Calculated properties

| Compound | Space group | Theory | net spin moment [μB/atom] |
|---|---|---|---|
| lanthanum aluminum germanide (LaAlGe) | I4_1md, no. 109 | r²SCAN | 0.00 |